{"formula": "Si₃₀C₁₀O₅₅H₃₀ model of organosilicate glass (SiCOH) with a methyl-to-silicon ratio of 1:3", "case": "reaction Si-CH3 + H2S → Si-SH + CH4 of one molecule with one Si-CH3 bond, for one 1.84 Å Si–C bond selected for low transition-state energy, attacked Si coordinated by 3 O and 1 C, leaving C by 3 H and 1 Si, at 109°, 111° and 112° to the breaking bond", "xc": "PBE0-D3(BJ) on r²SCAN+rVV10 geometries", "remark": "the same calculation in r2SCAN+rVV10 missed its lab check on reaction energies; the glass is a bond-switching model", "reaction energy (from the free gas and the empty glass, with the by-product removed to the gas, negative if favourable) [eV]": -0.65}
{"formula": "hydroxylated bixbyite Y2O3(111), with 3.1 bridging OH per nm²", "case": "etch step HF(g) → F (on 1 Y) + H (on 1 O) (HF splitting its H-F bond, starting over Y and O), 1.94 nm^2 surface supercell", "xc": "ωB97M-V//r²SCAN+rVV10", "remark": "not checked against measurements", "reaction energy (from the separated reactants to the product) [eV]": -1.94}
{"formula": "SiHF₂_ads → SiF₂_ads + H_ads on silicon-terminated Mo₅Si₃(110)", "xc": "rev-vdW-DF2", "remark": "not checked against measurements", "reaction energy (each species adsorbed separately) [eV]": -0.04}
{"formula": "surface reaction AlI₃* → AlI₂* + I* over η2-CuAl(001) (Al/Cu termination, b < c < a setting)", "xc": "rev-vdW-DF2", "remark": "this method puts whole depositions too far uphill", "reaction energy (each species adsorbed separately) [eV]": -0.08}